Ra2LuCmO6 [Fm-3m]
functional: r2SCAN meta-GGA
heat of formation with spin-orbit effects included: -3.077 eV atom⁻¹
DOS at the Fermi level (SOC included): 0.30 per eV per atom

Y3Cu2CmO8 [P4mm]
functional: r2SCAN meta-GGA
heat of formation with spin-orbit effects included: -2.893 eV atom⁻¹
DOS at the Fermi level (SOC included): 0.21 per eV per atom